| Compound | Case | Functional | Remark | Result |
|---|---|---|---|---|
| bare monoclinic ZrO2(-111) | Si atom (in SiH3; bonded to 3 H, and to O of the surface) of reacted SiH3Cl (split into SiH3 (on O) and Cl (on Zr)), coverage 0.75 per nm² | r2SCAN ΔSCF on r2SCAN+rVV10 geometries | not checked against measurements; other products may be lower | Si 2p3/2 BE shift from the gas-phase SiH3Cl value for Si with bonds to 3 H and Cl -1.68 eV; initial-state Si 2p3/2 CLS vs. Si bonded to 3 H and Cl in gas-phase SiH3Cl -0.32 eV; final-state (screening) contribution to the Si 2p3/2 core-level shift relative to Si bonded to 3 H and Cl in gaseous SiH3Cl -1.36 eV |
| O-covered Ir(111) (0.25 ML, fcc sites, 2×2) | Si atom (in C4H11NSi; bonded to H and N, and to O and Ir of the surface) of reacted SiH3(NEt2) (split into C4H11NSi (on Ir and O), OH (with O from the slab, with no bond to the surface) and H (on Ir)), adsorbed at a surface density of 0.98 × 10¹⁴ per cm² | r2SCAN ΔSCF on r2SCAN+rVV10 geometries | not checked against measurements; other products may be lower | core-level Si 2p3/2 binding-energy shift (relative to Si bonded to 3 H and N in gaseous SiH3(NEt2), after adding the adsorbate-free surface's work function) -0.68 eV; initial-state part of the Si 2p3/2 shift (relative to Si bonded to 3 H and N in gaseous SiH3(NEt2), after adding the adsorbate-free surface's work function) 1.97 eV; final-state (screening) part of the Si 2p3/2 shift (relative to Si bonded to 3 H and N in gaseous SiH3(NEt2), after adding the adsorbate-free surface's work function) -2.65 eV |
| β-Si3N4(0001) with 6.0 OH and 6.0 NH per nm² | Si atom (bonded to 3 Cl and Si) of intact adsorbed Si2Cl6, coverage 0.67 per nm² | PBEsol ΔSCF on r2SCAN+rVV10 geometries | not checked against measurements; the surface is metastable, as it has a lower form; partly dissociated, with a bond stretched by over 18%; a bond of the surface opens | Si 2p3/2 core-level shift (CLS) from the line of Si with bonds to 3 Cl and to Si in gas-phase Si2Cl6 -1.08 eV |
| bare TiN(100) surface | Si atom (in I3Si; bonded to 3 I, and to Ti of the surface) of reacted SiI4 (split into I3Si (on Ti) and I (on Ti)), adsorbed at a surface density of 0.86 × 10¹⁴ per cm² | r2SCAN ΔSCF on r2SCAN+rVV10 geometries | not checked against measurements; other products may be lower | Si 2p3/2 BE shift from Si with 4 bonded I neighbors in SiI4 vapor (WF of the adsorbate-free surface added) -5.06 eV; Si 2p3/2 binding-energy shift excluding final-state relaxation, with the pre-adsorption surface work function added (reference: Si bonded to 4 I in gas-phase SiI4) -2.87 eV; final-state (FS) term of the Si 2p3/2 CLS (ref. Si bound to 4 I in SiI4 gas, adsorbate-free surface WF added) -2.19 eV |